[LDA+U+SOC] EuAg2Zn2 in I4/mmm: density of states within about 0.2 eV of the Fermi level = 0.499 states/eV per atom, largest spin moment on one atom = 6.713 μB, largest orbital moment on one atom, in size = 0.038 μB
[GGA-PBEsol] LaFeNiSi2 in I-4m2: density of states within about 0.2 eV of the Fermi level = 0.793 states/eV per atom, shear modulus (Hill average) = 76.95 GPa, Young's modulus (Hill average) = 192.7 GPa, elastic constant C11 = 230.3 GPa, elastic constant C12 = 78.90 GPa, elastic constant C13 = 100.8 GPa
[r2SCAN+SOC] tetragonal Rb2PdF5 in P4/mmm, no. 123, -2.4% isotropic strain within the (100) plane: density of states within about 0.2 eV of the Fermi level = 0.061 states/eV per atom, energy relative to the unstrained cell = 6.417 meV/atom, mean in-plane stress, positive in tension = -2.345 GPa
[WC] orthorhombic MoGeSi in Imm2, no. 44, constrained to the TiGeSi lattice: density of states within about 0.2 eV of the Fermi level = 0.366 states/eV per atom, mean Fermi velocity = 4.648 10⁵ m/s
[LDA] tetragonal BaPt2In2 in I4/mmm, no. 139: density of states within about 0.2 eV of the Fermi level = 0.588 states/eV per atom
[LDA+U] Pb3InO in Pm-3m: density of states within about 0.2 eV of the Fermi level = 0.319 states/eV per atom
[HSE] TiNb2Si2C5 in R3m: density of states within about 0.2 eV of the Fermi level = 0.280 states/eV per atom
[HSE] rhombohedral Ru2Cu in R32, no. 155, constrained to the Ru2Pt lattice: density of states within about 0.2 eV of the Fermi level = 0.972 states/eV per atom
[vdW-DF-cx] tetragonal Nb2Ti2GeSi in P4mm, no. 99: density of states within about 0.2 eV of the Fermi level = 0.652 states/eV per atom
[MS-B86bl] orthorhombic Co5Si in Cmmm, no. 65: density of states within about 0.2 eV of the Fermi level = 0.724 states/eV per atom, spin polarisation near the Fermi level = -56.56 %, largest spin moment on one atom = 1.607 μB
[r2SCAN+rVV10] rhombohedral LaRhSi2 in R-3m, no. 166: density of states within about 0.2 eV of the Fermi level = 0.403 states/eV per atom, mean Fermi velocity = 4.638 10⁵ m/s
[GGA-PBEsol] rhombohedral BaMoF6 in R-3, no. 148: density of states within about 0.2 eV of the Fermi level = 0.981 states/eV per atom, spin polarisation near the Fermi level = 100 %, shear modulus (Hill average) = 13.06 GPa, Young's modulus (Hill average) = 33.77 GPa, elastic constant C11 = 45.26 GPa, elastic constant C12 = 9.91 GPa
[r²SCAN] tetragonal Ba2Sb in I4/mmm, no. 139: density of states within about 0.2 eV of the Fermi level = 0.516 states/eV per atom
[HSE] orthorhombic Ti2Si in Immm, no. 71: density of states within about 0.2 eV of the Fermi level = 0.441 states/eV per atom, mean Fermi velocity = 3.775 10⁵ m/s
[vdW-DF3-opt1] hexagonal Ti3Cu4Si2 in P-62m, no. 189, constrained to the Ti3Cu4Ge2 lattice: density of states within about 0.2 eV of the Fermi level = 0.512 states/eV per atom
[HSE] tetragonal YbPd2Si2 in I4/mmm, no. 139: density of states within about 0.2 eV of the Fermi level = 0.478 states/eV per atom
[GGA-PBEsol] tetragonal Mg2ZrAu4Ge in P4/mmm, no. 123: density of states within about 0.2 eV of the Fermi level = 0.406 states/eV per atom, shear modulus (Hill average) = 31.44 GPa, Young's modulus (Hill average) = 85.76 GPa, elastic constant C11 = 151.3 GPa, elastic constant C12 = 64.07 GPa, elastic constant C13 = 93.46 GPa
[LDA] trigonal NbMoSeTe3 in P3m1, no. 156, -3% isotropic strain within the (0001) plane: density of states within about 0.2 eV of the Fermi level = 0.605 states/eV per atom, largest spin moment on one atom = 0.000 μB
[MS-B86bl] rhombohedral BaZnCuSi in R3m, no. 160: density of states within about 0.2 eV of the Fermi level = 0.601 states/eV per atom, mean Fermi velocity = 4.197 10⁵ m/s
[GGA-PBEsol] orthorhombic Ti2IrCo5 in Amm2, no. 38: density of states within about 0.2 eV of the Fermi level = 1.357 states/eV per atom, shear modulus (Hill average) = 103.5 GPa, Young's modulus (Hill average) = 272.8 GPa, Poisson's ratio (Hill average) = 0.318, longitudinal speed of sound in a polycrystal = 6.103 km/s, transverse speed of sound in a polycrystal = 3.155 km/s
[r2SCAN+rVV10] trigonal HfSnO in P3m1, no. 156: density of states within about 0.2 eV of the Fermi level = 0.259 states/eV per atom, mean Fermi velocity = 8.001 10⁵ m/s
[GGA-PBEsol] tetragonal YZn2Ga2 in I4/mmm, no. 139, at p = 4.5 GPa: density of states within about 0.2 eV of the Fermi level = 0.231 states/eV per atom
[LDA] LaNiC2 in Amm2: density of states within about 0.2 eV of the Fermi level = 0.507 states/eV per atom, mean Fermi velocity = 3.004 10⁵ m/s
[r2SCAN+SOC] NbTaSi2C4 in P3m1, -0.8% uniaxial strain along [11-20]: density of states within about 0.2 eV of the Fermi level = 0.352 states/eV per atom, energy relative to the unstrained cell = 0.865 meV/atom, uniaxial stress, positive in tension = -2.800 GPa
[WC] tetragonal ScZrCuZn in P4mm, no. 99 (remark: doubtful: a missing or small moment may come from starting with too little spin, or none): density of states within about 0.2 eV of the Fermi level = 1.227 states/eV per atom, mean Fermi velocity = 1.848 10⁵ m/s, largest spin moment on one atom = 0.000 μB
[LDA] hexagonal HfAg2 in P6/mmm, no. 191, constrained to the HfCu2 lattice: density of states within about 0.2 eV of the Fermi level = 0.458 states/eV per atom, mean Fermi velocity = 5.939 10⁵ m/s
[HSE] Ge2Pb7C in R3m: density of states within about 0.2 eV of the Fermi level = 0.206 states/eV per atom
[r²SCAN] tetragonal ZrTiGe in I4/mmm, no. 139: density of states within about 0.2 eV of the Fermi level = 0.941 states/eV per atom
[HSE12] RuRh3Pt4 in P4/mmm, on the lattice of RuRh3Al4: density of states within about 0.2 eV of the Fermi level = 0.586 states/eV per atom
[r²SCAN] rhombohedral LiY4Zn2Al in R-3m, no. 166: density of states within about 0.2 eV of the Fermi level = 0.936 states/eV per atom
[r2SCAN+SOC] tetragonal RuCu in P4mm, no. 99: density of states within about 0.2 eV of the Fermi level = 0.914 states/eV per atom
[GGA-PBEsol] monoclinic BaBiO3 in C2/m, no. 12, +1% isotropic strain within the (001) plane: density of states within about 0.2 eV of the Fermi level = 0.057 states/eV per atom, energy relative to the unstrained cell = 1.714 meV/atom, mean in-plane stress, positive in tension = 1.665 GPa